Computed values

Q: What does ωB97M-V//r2SCAN+rVV10 give for the reaction ZrI3* + F* + SiI4(g) → ZrI4* + SiFI3(g) at a top Zr atom (originally bonded to 6 F) on ZrF4 (β polymorph), (100) surface (1.54 nm² cell) (remark: not checked against measurements)?
A: The reaction energy of the ligand's uptake is 0.65 eV.

Task: estimate the harmonic transition-state theory on r2SCAN+rVV10//rev-vdW-DF2 result for the reaction CH3C(O)CHCHCHC* + O* → CH3C(O)CHCCHC* + OH* on Ru(0001) (remark: the same calculation in rev-vdW-DF2 missed its lab check on barriers).
Answer: log10 of the forward rate constant in s⁻¹ at 200 °C, per site at unit coverages -2.7, log10 of the forward rate constant in s⁻¹ at 300 °C, per site at unit coverages 0.1, log10 of the forward rate constant in s⁻¹ at 400 °C, per site at unit coverages 2.1 and 300 °C reverse rate constant per site at unit coverages, log10(k/s⁻¹) 3.4

Task: estimate the HSE06 result for Ga_Sn in free-standing monolayer 1T-SnS2 (remark: such sites, shapes and spins missed their lab check).
Answer: total spin moment, charge state 0 1 μB, d(Ga–S) to the nearest neighbour at q = 0 2.38 Å, Bader charge of the Ga atom in charge state 0 1.40 e, total spin moment, charge state -1 0.0 μB, d(Ga–S) to the nearest neighbour at q = -1 2.50 Å and Bader charge of the Ga atom in charge state -1 1.42 e

Task: estimate the r2SCAN result for vacancy-mediated Zr diffusion in AlNi (Pm-3m, No. 221) (on Al's site, paired with a vacancy of Al) (remark: not checked against measurements).
Answer: vacancy–solute binding energy, positive for attraction 0.57 eV

Task: estimate the LDA on r2SCAN geometries result for glide on (110) with slip vector 1/2[1-11] in GaNi (Pm-3m, No. 221) (remark: not checked against measurements).
Answer: γ-surface energy at the full slip vector, atoms relaxed only perpendicular to the slip plane 556 mJ/m²

Task: estimate the PBEsol + Boltzmann transport with a constant relaxation time result for SnIrZr (P-62m, No. 189) (r2SCAN structure) (remark: the same calculation in r2SCAN missed its lab check on Hall coefficients for a constant mean free path; so anisotropic that a polycrystal's value can lie far from the mean; numerically unsure, as it hardly conducts in one direction).
Answer: ordinary RH (B ∥ a, B → 0, 295 K) 11.3 ×10⁻¹⁰ m³/C, ordinary part of the weak-field Hall coefficient at 295 K for H//c (RH < 0 if electron-like) 40.1 ×10⁻¹⁰ m³/C and orientationally averaged weak-field ordinary Hall coefficient at 295 K 20.9 ×10⁻¹⁰ m³/C

Task: estimate the scalar-relativistic MP2 result for an isolated pair of neutral Zn and Au atoms (lowest electronic state found, relative to the separate atoms) (remark: not checked against measurements).
Answer: interaction energy at a separation of 0.9 Å 298.1 eV, interaction energy at a separation of 1 Å 187.4 eV, interaction energy at a separation of 1.1 Å 119.6 eV, interaction energy at a separation of 1.2 Å 75.39 eV, interaction energy at a separation of 1.3 Å 47.39 eV and interaction energy at a separation of 1.4 Å 29.48 eV

Q: What does r2SCAN with semicore states give for an O atom (bonded to 2 In, 1 Ga and 1 Zn at 1.86 to 2.19 Å) in low-density amorphous InGaZnO4 (5.24 g/cm³) (defect-free, quenched sample 5) (remark: such values missed their lab check; a learned potential made the glass)?
A: The ¹⁷O quadrupolar coupling constant C_Q is 3.15 MHz.

Q: What does harmonic transition-state theory on optB88-vdW//rev-vdW-DF2 give for the reaction COOH* → CO2* + H* on Co/Si-terminated CoSi2(110) (remark: the same calculation in rev-vdW-DF2 missed its lab check on barriers)?
A: The log10(kf/s⁻¹) at 200 °C is 5.1, the log10(kf/s⁻¹) at 300 °C is 6.5, the log10(kf/s⁻¹) at 400 °C is 7.5 and the 300 °C reverse rate constant per site at unit coverages, log10(k/s⁻¹) is 5.4.

Q: What does r2SCAN+rVV10 give for the reaction O-SiMe2(NMe2)* + N2O → O-SiMe(NMe2)(OMe)* + N2 (oxidant's insertion; following O-H* + SiMe2(NMe2)2 → O-SiMe2(NMe2)* + HNMe2; the grafted Si is bonded to one O of the surface) on α-cristobalite SiO2(101) with 4.9 single Si-OH groups per nm² (1.63 nm² cell)?
A: The Bader charge on the reacting Si atom in the transition state is 3.12 e, the Bader charge on the reacting C atom in the transition state is -0.53 e, the Bader charge on the reacting N atom in the transition state is 0.09 e and the Bader charge on the reacting O atom in the transition state is -0.62 e.

Task: estimate the scalar-relativistic Hartree-Fock result for an isolated pair of neutral Rb and Pb atoms (lowest electronic state found, relative to the separate atoms) (remark: not checked against measurements; lacks spin-orbit coupling, which matters here).
Answer: interaction energy at a separation of 1.1 Å 187.5 eV, interaction energy at a separation of 1.2 Å 127.4 eV, interaction energy at a separation of 1.3 Å 88.35 eV, interaction energy at a separation of 1.4 Å 62.24 eV, interaction energy at a separation of 1.5 Å 44.35 eV and interaction energy at a separation of 1.6 Å 31.90 eV

Q: What does PBEsol on r2SCAN geometries give for Hf solute atom at an Pt lattice site, coherent TB on (111), in Pt (Fm-3m, No. 225) (remark: not checked against measurements)?
A: The E_seg at the site nearest the fault plane, negative for binding is -0.041 eV and the minimum segregation energy among sites near the fault, negative if attractive is -0.099 eV.

Task: estimate the PBE0-D3(BJ) result for the gas-phase reaction SiMe3(NC4H8) + HF → SiMe3F + pyrrolidine (NC4H8: pyrrolidino) (remark: not checked against measurements).
Answer: ΔH_298K for the reaction -83.3 kJ/mol and ΔS_rxn at 298 K and 1 bar 24 J/(mol K)

Task: estimate the r2SCAN result for Ga on In's site next to interstitial H in bixbyite In2O3 (Ia-3) (in its lowest form at each charge) (remark: not checked against measurements).
Answer: algebraically smallest eigenvalue of Pij, the elastic dipole tensor, in the +1 charge state with EF at the valence-band edge (positive if the crystal expands) -6.5 eV, intermediate principal value of the elastic dipole tensor (positive = expansive) for charge state +1, Fermi level at the VBM -4.5 eV and P_max(q = +1, EF = E_VBM), largest eigenvalue of the elastic dipole tensor (positive = expansion) -2.2 eV

Task: estimate the PBEsol ΔSCF on r2SCAN+rVV10 geometries result for an Al atom (bonded to 3 Cl, and to 2 Si and 2 Ti of the surface) of intact adsorbed AlCl3 on clean C54-TiSi2(001) (coverage 0.64 per nm²) (remark: its lab check passed, but had no case like this; the thin slab distorts; the surface is metastable, as it has a lower form; its calibration, in a metal, may not carry over; at best metastable, as a reacted form is lower; a bond of the surface opens).
Answer: binding energy Eb of the aluminum 2p3/2 level with respect to the Fermi energy after calibration to one experimental line 74.23 eV

Task: estimate the ωB97X-D3(BJ) result for gaseous Mo(NCMe)⁺ (sextet, rearranged, cation of: (acetonitrile)molybdenum).
Answer: interatomic distance d(Mo-N) 2.129 Å

Q: What does RPBE//rev-vdW-DF2 give for the cyclic fragment cyclo[CH(SiCl)CHCHCHCH] adsorbed on Si-terminated MoSi2(112) in its tetragonal form (remark: the same calculation in rev-vdW-DF2 missed its lab check; the surface itself rearranges)?
A: The formation energy ΔEf with respect to gaseous HCl, SiH4, CH4 and H2 is 5.63 eV.

Q: What does RPBE give for the Σ5 (001) twist grain boundary in CsCl-type RuAl (remark: not checked against measurements; a lower structure may exist)?
A: The excess energy of the grain boundary per unit area is 1.498 J m⁻².

Q: What does ωB97M-V/SMD//B3LYP-D4 give for the aqueous cleavage of the Si-O bond of Si(C3H7)(OH)2-OSiH3 (a cluster model of a low-k film or a silane's monolayer) by HF with H3O⁺ (3 further explicit waters, etchant at 1 mol/L, its parts already together, associative path) (remark: this method missed its lab check)?
A: The Gibbs free energy barrier at 25 °C (largest rise from the reactants or any preceding minimum) is 67.7 kJ/mol and the base-10 logarithm of the per-bond Eyring rate in s⁻¹ at 25 °C and a pre-associated etchant concentration of 1 mol L⁻¹ is 0.9.

Q: What does PBEsol give for ZrO2 (polar orthorhombic, No. 29) doped with La and Ta on 6.25% and 6.25% of the cation sites respectively (stress-free, one quasi-random Zr28La2Ta2O64 cell, uniform polarization reversal with the polar and spacer layers swapping roles) (remark: not checked against measurements)?
A: The energy barrier for polarization reversal is 28.5 meV per formula unit, the energy of the polarization-reversed state with respect to the starting state, for a fixed dopant arrangement is -3.2 meV per formula unit and the switched charge density along c divided by two (Ps) is 52.4 μC/cm².

Task: estimate the r2SCAN+rVV10 result for a cluster of 3 Bi atoms on the bare monoclinic HfO2(-111) surface (unreacted with the surface) (remark: this method missed its lab check; the heaped form may be barely stable, or a saddle).
Answer: energy of the heaped or upright form less the flat-lying form 1.30 eV

Q: What does LDA give for Hf0.5Zr0.5O2 (polar orthorhombic Pca2₁) doped with Ca on 3.12% of the cation sublattice and charge-balanced by vacancies on 1.56% of O sites ((001) film at +3% biaxial strain, one quasi-random Zr16Hf15CaO63 cell) (remark: not checked against measurements)?
A: The a is 5.355 Å, the lattice parameter b is 5.151 Å and the unit-cell dimension along the c axis is 4.939 Å.

Task: estimate the r2SCAN result for nitrogen incorporated in place of oxygen in an amorphous In-Zn-O network (In-to-Zn ratio of 5 to 1) (charge -1, as a nitride ion, with N bonded to In at 2.10 Å, In at 2.11 Å, In at 2.16 Å, In at 2.27 Å) (remark: a learned potential made the glass).
Answer: highest harmonic vibrational frequency of the defect atoms (host fixed) 631 1/cm and Bader charge on that N atom -1.52 e

Q: What does rev-vdW-DF2//PBE0-D3(BJ) give for the gas-phase reaction Al(CH3)ClF → Al(CH3)Cl + F (remark: not checked against measurements)?
A: The ΔH_298K of reaction is 658.0 kJ/mol.